Au5La (F-43m, #216) / r2SCAN meta-GGA / ħω_p: 3.52 eV / RMS Fermi velocity: 4.48 ×10⁵ m/s / ρ0λ product: 19.8 ×10⁻¹⁶ Ω m²